{"formula": "Zn(C2H5)2 adsorbed on Mo(110)", "xc": "detailed balance with unit sticking on optB88-vdW//rev-vdW-DF2", "remark": "the same calculation in rev-vdW-DF2 missed its lab check on binding energies; some starts fell apart, so it may be short-lived", "log10 of the desorption rate constant in s⁻¹ (200 °C)": -1.2, "log10 of the desorption rate constant in s⁻¹ (300 °C)": 1.9, "log10 of the desorption rate constant in s⁻¹ (400 °C)": 4.0}